Calculated properties

When an unsupported 1.1-nm-thick nanosheet with (11-20) faces, made of cobalt (Co) (P63/mmc) (9-layer slab) is calculated with r2SCAN on rescaled PBEsol geometries (remark: a lower magnetic state may have been missed), the maximum magnetic moment per atomic site is 2.04 μB, the lowest site magnetic moment (largest moment taken as positive) is 1.80 μB and the net magnetic moment per 18-atom cell (sum of atomic moments) is 33.56 μB.